Calculated properties

With LDA, we obtain for PuOs$_{2}$Si$_{2}$ in I4/mmm a magnetic moment per atom of 0.98 μB/atom.
With HSE06, we obtain for the (110) surface of CdSiN$_{2}$ in I$\bar{4}$2d (film thickness 13.5 Å) a theoretical minimum direct band gap of 2.806 eV.
With LDA, we obtain for a 2D form of AsSeCl a theoretical largest E$_{g}$ near the Fermi energy of 1.420 eV and a theoretical highest occupied to lowest unoccupied eigenvalue gap of 1.420 eV.
Calculations on WRu$_{3}$Si$_{2}$ in P4/mmm with HISS yield a N(E) within ~0.4 eV of E$_{F}$ of 0.252 states/eV per atom, a shear modulus (VRH average) of 148.7 GPa, an E$_{Hill}$ of 388.8 GPa, an elastic modulus C$_{11}$ of 653.8 GPa, an elastic modulus C$_{12}$ of 147.5 GPa and an elastic modulus C$_{13}$ of 215.4 GPa.
With r²SCAN+rVV10, we obtain for N substituting for B (next to 4 Ru) in Ca$_{2}$Ru$_{3}$CoB$_{4}$ in P$\bar{4}$m2 (1 in every 16 substituted) a N(E) within ~0.4 eV of E$_{F}$ of 0.445 states/eV per atom.
Calculations on the (001) surface of Sc$_{3}$BiTe$_{2}$ in Immm (film thickness 6.2 Å) with HSE12s yield a work function Φ of 3.06 eV.
Calculations on the (110) surface of CsAlSe$_{2}$ in Ama2 (film thickness 8.3 Å) with r2SCAN yield a theoretical energy band gap of 2.78 eV.
With MS1, we obtain for Hf substituting for Ti in ReO3-type TiF$_{3}$ (1 in every 8 substituted) (remark: doubtful: it includes the strain energy of another functional's geometry) a substitution energy of -1.21 eV.
With HSE06, we obtain for the (110) surface of LaYCrN$_{4}$ in P2$_{1}$/m (film thickness 7.6 Å) a valence band maximum below the vacuum level of 4.35 eV.
Calculations on Ta substituting for Sc (site 3 of 3) in Sc$_{5}$ZrRu$_{6}$ in C2/m (1 in every 10 substituted) with r²SCAN+SOC yield a N(E) within ~0.4 eV of E$_{F}$ of 0.656 states/eV per atom.
With PBEsol+D3, we obtain for ordered MgS$_{0.5}$Te$_{0.5}$ in I$\bar{4}$2d a theoretical energy band gap of 2.53 eV.
With PET-OMAD-S (machine-learned potential), we obtain for Ag$_{2}$HgGeSe$_{2}$Te$_{2}$ in C2 a volume per atom of 28.5 A^3/atom.